First-principles data

formula; symmetry; system; theory; result
CoNiSi4; R-3m; (01-15) surface, no spin; PBEsol; surface energy 1.78 J/m²
HfCu2; I4/mmm; -; r2SCAN; "shear modulus 45 GPa; Young's modulus 123 GPa"